{"compound": "LaY5Au4", "space_group": "P4/mmm", "method": "DFT (r2SCAN)", "field gradient Vzz (La) [×10²¹ V/m²]": -11.1, "field gradient's asymmetry (La)": 0.00, "quadrupole coupling size (La) [MHz]": 55.5, "highest NQR line (La) [MHz]": 11.9}
{"compound": "MgVP2O7", "space_group": "P-1", "method": "r²SCAN+U", "electron mass (at 17° from the normal to the ab plane) [m_e]": 0.47, "electron mass (at 5° from b) [m_e]": 0.50, "electron mass (at 18° from a) [m_e]": 0.58}
{"compound": "Bi2MgS4", "space_group": "R-3m", "method": "r²SCAN+rVV10", "gap slope with pressure [meV/GPa]": -117, "calculated gap slope with log volume [eV]": 4.18, "calculated least direct gap slope with log volume [eV]": 4.18, "hydrostatic bulk modulus [GPa]": 35.7}
{"compound": "Sr2CaAg3Bi4", "space_group": "P-4m2", "method": "r²SCAN+rVV10", "volume [Å³/atom]": 30}
{"compound": "V6CrRh", "space_group": "Cmmm", "method": "DFT (r2SCAN)", "states at the Fermi level per eV per atom of its element (V 3d)": 0.66, "states at the Fermi level per eV per atom of its element (Cr 3d)": 0.54, "states at the Fermi level per eV per atom of its element (Rh 4d)": 0.21}
{"compound": "C15H13NO4", "space_group": "P-1", "method": "r²SCAN+rVV10", "field gradient Vzz (N) [×10²¹ V/m²]": -5.54, "field gradient's asymmetry (N)": 0.35, "quadrupole coupling size (N) [MHz]": 2.74, "highest NQR line (N) [MHz]": 2.29}
{"compound": "Sc2AuZn", "space_group": "Fm-3m", "system": "197Au Mössbauer spectrum", "method": "DFT (r2SCAN)", "quadrupole splitting (Au) [mm/s]": 0.00}
{"compound": "Pa3Pd2Si4", "space_group": "C2/m", "method": "DFT (r2SCAN)", "field gradient Vzz (Pd) [×10²¹ V/m²]": 5.93, "field gradient's asymmetry (Pd)": 0.31, "quadrupole coupling size (Pd) [MHz]": 94.6, "highest NQR line (Pd) [MHz]": 27.9}
{"compound": "C18H38Cl4CrO4Zn2", "space_group": "P-1", "method": "r²SCAN+rVV10", "energy above hull [meV/atom]": 153, "cohesive energy [eV/atom]": 4.10, "density [g/cm³]": 1.73}
{"compound": "V2WFe", "space_group": "Pmma", "method": "DFT (r2SCAN)", "unscreened plasma energy of free electrons [eV]": 4.92, "least unscreened plasma energy over polarisations [eV]": 4.59, "lowest plasmon [eV]": 23.11, "plasmonic quality −ε1/ε2 at 633 nm": 0.08, "sunlight absorbed by an opaque piece [%]": 37, "daylight through a 10 nm film [%]": 17}
{"compound": "CrPd14Au", "space_group": "P4/mmm", "method": "DFT (r2SCAN)", "electrons per atom (filled shells, Cr 3d)": 4.7, "band centre from the Fermi level (filled shells, Cr 3d) [eV]": -1.96, "electrons per atom (filled shells, Pd 4d)": 9.3, "band centre from the Fermi level (filled shells, Pd 4d) [eV]": -2.54, "electrons per atom (filled shells, Au 5d)": 9.7, "band centre from the Fermi level (filled shells, Au 5d) [eV]": -4.22}
{"compound": "Y8Ag2Zn", "space_group": "C2/m", "method": "DFT (r2SCAN)", "log moment slope with log volume": 0.78, "hydrostatic bulk modulus [GPa]": 51.5}